First-principles data

## La4Ti3O12 (R-3)
r²SCAN results
mean linear thermal expansion at 300 K: 10.5 ppm/K
fully quasi harmonic thermal expansion at 300 K: 11.3 ppm/K
mean Gruneisen parameter at 300 K: 1.87
thermal pressure at 300 K: 5.0 MPa/K
zero point swelling: 0.68 % of volume